DFT results

a perovskite cell of 8 SrZrO3 units with 2 of its zirconium atoms replaced by tin (one quasi-random cell, stress-free, space group P21/m) was studied in r²SCAN+rVV10 (remark: not checked against measurements), where its Sn effective coordination number equals 6, its greatest distance of any Sn atom from its ideal site equals 0.00 angstrom, its average Zr bond length equals 2.092 angstrom, its shortest Zr–ligand distance equals 2.085 angstrom, its Zr effective coordination number equals 6 and its greatest distance of any Zr atom from its ideal site equals 0.00 angstrom.